According to HISS, La on Si's site near the interface of nitrided SiO2 on the polar faces of 4H-SiC (2.9 Å deep on the 4H-SiC side of interface 1, nitrided SiO2/Si-face 4H-SiC(0001)) (remark: one site in one model) has a defect level (+2/0) above EV of 4H-SiC of 0.78 eV and a defect level (0/-1) above EV of 4H-SiC of 1.31 eV.